formula & symmetry & system & theory & remark & result & lab value \\
\hline
Ag2CO3 & P21/m & Pt substituting for Ag, 1 in 12 & DD-r2SCANH & doubtful & calculated maximum gap around the Fermi energy 1.847 eV & undoped Ag2CO3 (monoclinic, P21/m): band gap 2.5 eV \\
AuCu2NiSn2 & C2/m & (100) surface, 6.5 Å film & r²SCAN & - & γ_surf 0.85 J/m² & - \\